Simulation summary

PBEsol predicts that AlGa2PAs2 (space group I-4m2) (+3% uniaxial strain along [100], other dimensions held) (remark: doubtful) has a static relative permittivity of 13.8.
PBEsol gives Li4Zn4As3P (space group Cm) (remark: doubtful) a static relative permittivity of 22.8.
PBEsol predicts that SiGe2S6 (space group Fdd2) has a static relative permittivity of 6.7.
r²SCAN+D4 predicts that Cs3AgO (space group P63/mmc) has a static relative permittivity of 9.8.
r²SCAN gives CdHOF (space group Pmn21) a static relative permittivity of 7.6.
PBEsol gives ZnMg3SeTe2S (space group Pm) a static relative permittivity of 8.7.
r²SCAN gives NaLa2TaS5O (space group P1) a static relative permittivity of 24.2.
r²SCAN predicts that KRbH2I4 (space group I422) has a static relative permittivity of 9.5.
r²SCAN gives CsAuCl6 (space group R-3) a static relative permittivity of 6.0.
PBEsol gives CaZn2SO6 (space group R-3) a static relative permittivity of 12.6.
r²SCAN gives palmierite-type barium orthovanadate (under 12 GPa pressure) a static relative permittivity of 13.4. Experiment gives Ba3V2O8 (R-3m) at ambient pressure a static permittivity of 13 (ceramic, at microwave frequency).
r²SCAN gives GaAl3PAs3 (space group Cm) ((010) biaxial strain, ε = -1%) a static relative permittivity of 10.6.
PBEsol predicts that Cs2PbZn2S4 (space group C2/m) has a static relative permittivity of 16.5.
r²SCAN+D4 gives GaN (gallium nitride) (space group R3m) a static relative permittivity of 9.8. As measured, GaN (hexagonal, P63mc) has a static permittivity of 9 (298 K).
PBEsol predicts that LiNbO3 (lithium niobate) (space group P-1) has a static relative permittivity of 16.2. Experiment gives LiNbO3 (R3c) a static permittivity of 28 (single crystal, 298 K, component along modulating field).
PBEsol gives OsSi4P4 (space group P1) (ε_[010] = -3%, uniaxial) a static relative permittivity of 18.9.
PBEsol gives ordered In0.2Ga0.8P (space group R3m) (remark: doubtful) a static relative permittivity of 13.1.
r²SCAN gives Ba2Y2O5 (space group C2/m) (ε_[100] = -4.5%, uniaxial) a static relative permittivity of 16.2.
r²SCAN+D3(BJ) gives Cs2GeF2Cl4 (space group I4/mmm) (under 3 GPa pressure) a static relative permittivity of 5.0.
r²SCAN gives Mg2PN3 (space group Cmc21) ((100) biaxial strain, ε = -1%) a static relative permittivity of 9.2.
r²SCAN predicts that CdHOBr (space group P63mc) (+4.5% biaxial strain in (0001), no Poisson relaxation) has a static relative permittivity of 9.8.
PBEsol predicts that ZnScAlSe3Te (space group P1) has a static relative permittivity of 10.8.
PBEsol predicts that Al2SnTe (space group I-42d) (remark: doubtful) has a static relative permittivity of 15.8.
PBEsol predicts that Ba3SSe2 (space group Immm) has a static relative permittivity of 14.4.